Task: estimate the DFT-PBEsol result for Al2GaAs3 (space group I-4m2).
Answer: cell volume per atom 22.9 Å3/atom

Task: estimate the GW (G₀W₀@PBE) result for O3-ScNaO2.
Answer: computed smallest direct gap 6.915 eV

Q: What does PET-OMAD-S (machine-learned potential) give for Na8SO3 (space group Pm-3m)?
A: The bulk modulus B is 41 GPa.

Task: estimate the DFT-PBEsol result for alpha-GeTe (space group R3m).
Answer: bulk modulus B 44 GPa
In the lab, it shows a bulk modulus of 49.9 GPa.